Co₄WTa (F4̄3m)
functional: MACE-MPA-0 (machine-learned potential)
volume: 12.4 Å³ per atom

CdRbSb (P4/nmm), under biaxial strain of +2.4% in the (001) plane
functional: DFT-PBEsol
calculated band gap: 0.00 eV

Pt₃Zn₃Si₂ (Pmmm), under 8 GPa pressure
functional: WC
density of states within about 0.2 eV of the Fermi level: 0.274 states/eV per atom

SnTi₂BaO₆ (Fm3̄m), in the PbTi₂SnO₆ lattice
functional: DFT-PBEsol
mean distance to the nearest neighbour: 2.118 Å
mean distance from the Ba site to its 12 nearest neighbours: 2.766 Å

NbMgC₂ (P4/mmm)
functional: DFT-r2SCAN
lowest optical phonon at the zone centre (negative if imaginary): -129.3 cm⁻¹

ZnCd₃Te₄ (P3m1)
functional: DFT-PBEsol
density: 5.864 g/cm³
mean distance to the nearest neighbour: 2.735 Å
lattice constant a: 4.489 Å
lattice constant c: 14.82 Å
mean distance from the Te site to its 4 nearest neighbours: 2.760 Å

SnSe, ultrathin sheet, isotropic in-plane strain of +4.5%
functional: revPBE
ionization potential: 4.61 eV

Ti₂CaPbO₆ (P4/mmm), under 3 GPa pressure
functional: optB86b-vdW
calculated band gap: 1.90 eV